Calculated properties

Compound; Functional; Formation energy [eV per atom]; measured
L10 NiPt; DFT (PBE); -0.10; Pt0.5Ni0.5 (alloy, Fm-3m): formation enthalpy -9.264 kJ/mol (298 K, solid solution, from solid Pt and Ni)